First-principles data

Crystal  System  Theory  Remark  Mean length of the bonds involved in the stretch [angstrom]  Bond-projected interatomic force constant in Cartesian coordinates [eV/Å²]  Weight of the assigned motion in the band [%]
siloxane-terminated α-quartz SiO2(0001)  band of the symmetric Hf-N stretch of N bonded to two C and Hf (mixed with the rock of CH3 bonded to C; one mode per cell) at the reacting site after the step Hf(NEtMe)4 → Hf(NEtMe)3* + NEtMe*, simulation cell of 1.4 nm²  r²SCAN+rVV10  the product may have lower forms  2.032  18.6  30